rhombohedral Y2Pt3Cu (space group R-3m, rhombohedral)
functional: r²SCAN
density: 12.69 g/cm³
energy above competing phases: 35 meV/atom
cohesive energy: 5.89 eV/atom
states at Fermi level: 0.53 per eV per atom

hexagonal vanadium diselenide (VSe2) (space group P6_3/mmc, hexagonal)
functional: optB88-vdW
density: 5.65 g/cm³
energy above competing phases: -54 meV/atom
states at Fermi level: 0.48 per eV per atom

tetragonal ordered Mg0.5Hg0.5SiP2 (space group I-4, tetragonal)
functional: r²SCAN+rVV10
density: 4.05 g/cm³
energy above competing phases: -2 meV/atom
cohesive energy: 3.63 eV/atom

Ca2MgBi2 (space group Cmc21)
functional: r²SCAN+rVV10
density: 5.60 g/cm³
energy above competing phases: -22 meV/atom
cohesive energy: 3.17 eV/atom

tetragonal LuPt3B (space group P4mm, tetragonal)
functional: r²SCAN
density: 16.53 g/cm³
energy above competing phases: -10 meV/atom
cohesive energy: 6.49 eV/atom
states at Fermi level: 0.16 per eV per atom

rock salt lanthanum monoxide
functional: r²SCAN
density: 7.54 g/cm³
energy above competing phases: 13 meV/atom
cohesive energy: 6.44 eV/atom
states at Fermi level: 0.52 per eV per atom

Ba8Sr7Bi8In8ZrO48 (space group P1)
functional: B3LYP
density: 7.02 g/cm³
energy above competing phases: 46 meV/atom

monoclinic NiGeSb (space group P2_1/c, monoclinic)
functional: r²SCAN
density: 7.78 g/cm³
energy above competing phases: 49 meV/atom
cohesive energy: 3.83 eV/atom
states at Fermi level: 0.19 per eV per atom

orthorhombic Li4Pd3Ga (space group Immm, orthorhombic)
functional: r²SCAN
density: 6.25 g/cm³
energy above competing phases: 36 meV/atom
cohesive energy: 3.15 eV/atom
states at Fermi level: 0.27 per eV per atom

tetragonal La2Ni4GeP3 (space group P4mm, tetragonal)
functional: r²SCAN
density: 7.08 g/cm³
energy above competing phases: 34 meV/atom
cohesive energy: 5.03 eV/atom
states at Fermi level: 0.46 per eV per atom

trigonal SrMg5P4 (space group P-3m1, trigonal)
functional: r²SCAN
density: 2.60 g/cm³
energy above competing phases: 25 meV/atom
cohesive energy: 3.35 eV/atom

orthorhombic Ta2V3Si3 (space group Ibam, orthorhombic)
functional: r²SCAN
density: 8.83 g/cm³
energy above competing phases: 47 meV/atom
cohesive energy: 6.10 eV/atom
states at Fermi level: 0.52 per eV per atom

chalcopyrite zinc tin arsenide (space group I-42d, tetragonal)
functional: r²SCAN+rVV10
density: 5.55 g/cm³
energy above competing phases: -98 meV/atom
cohesive energy: 3.07 eV/atom
experimental value: density = 5.53 g/cm³ (298 K, pycnometry)

tetragonal strontium copper tellurate (Sr2CuTeO6) (space group I4/m, tetragonal)
functional: r²SCAN+rVV10
density: 6.19 g/cm³
energy above competing phases: -16 meV/atom
cohesive energy: 4.85 eV/atom

monoclinic GeSi2O6 (space group C2/c, monoclinic)
functional: GGA-PBEsol
density: 2.89 g/cm³
energy above competing phases: 47 meV/atom

cubic Sr3Nb4O12 (space group Im-3, cubic)
functional: r²SCAN+rVV10
density: 5.41 g/cm³
energy above competing phases: 2 meV/atom
cohesive energy: 6.71 eV/atom
states at Fermi level: 0.19 per eV per atom